Simulation summary

PdAgZnIn (space group F-43m, cubic) / PBEsol / elastic stiffness c44 48.95 GPa / Poisson's ratio (Voigt–Reuss–Hill average) 0.422
SrMgAg5 (space group I-4m2, tetragonal) / PBEsol / elastic stiffness c44 21.61 GPa / Poisson's ratio (Voigt–Reuss–Hill average) 0.341 / longitudinal sound velocity v_l (polycrystalline) 3.693 km s⁻¹ / transverse wave speed c_T in a polycrystalline solid 1.812 km s⁻¹ / Debye temperature derived from elastic moduli 223.3 K